At the HSE06 ΔSCF on r2SCAN+rVV10 geometries level, a C atom (in C7H11NZr; bonded to 3 H and N; one of 2 alike) of the adsorbed product of the step O-H* + O-Zr(C5H5)(NMe2)2* → (O)2Zr(C5H5)(NMe2)* + HNMe2 (earlier: ZrCp(NMe2)3 binds at O-H and loses NMe2 as HNMe2) on surface-hydroxylated m-HfO₂(1̄11) (2.3 OH_t and 2.3 OH_br per nm²) (adsorption density 0.76 nm⁻²) (remark: not checked against measurements; the product may have lower forms) shows a C 1s core-level shift relative to C bonded to 3 H and N in gas-phase ZrCp(NMe2)3 of -0.43 eV.